At the r2SCAN level, orthorhombic TiCaO<sub>3</sub> (space group Cmcm, orthorhombic) shows a ⟨q<sub>Bader</sub>⟩(Ca) of 1.61 e, a ⟨q<sub>Bader</sub>⟩(Ti) of 2.34 e and a ⟨q<sub>Bader</sub>⟩(O) of -1.32 e.
At the r2SCAN level, orthorhombic ZnMg<sub>5</sub>Ca<sub>6</sub> (space group Cmmm, orthorhombic) shows a ⟨q<sub>Bader</sub>⟩(Ca) of 1.21 e, a ⟨q<sub>Bader</sub>⟩(Mg) of -1.11 e and a ⟨q<sub>Bader</sub>⟩(Zn) of -1.73 e.
According to r2SCAN, orthorhombic RhSbS (space group Pca2<sub>1</sub>, orthorhombic) has a ⟨q<sub>Bader</sub>⟩(Rh) of -0.08 e, a ⟨q<sub>Bader</sub>⟩(Sb) of 0.72 e and a ⟨q<sub>Bader</sub>⟩(S) of -0.64 e.
At the r2SCAN level, orthorhombic ordered W<sub>0.75</sub>Mo<sub>0.25</sub> (space group Immm, orthorhombic) shows a ⟨q<sub>Bader</sub>⟩(W) of -0.04 e and a ⟨q<sub>Bader</sub>⟩(Mo) of 0.13 e.